When rhombohedral ordered SrZn0.75Hg0.25O2 (R-3m) is calculated with DFT (LDA) (remark: doubtful: it includes the strain energy of another functional's geometry), the ΔH_mix relative to SrZnO2 (R-3m) and SrHgO2 (R-3m) is 6.206 meV atom⁻¹.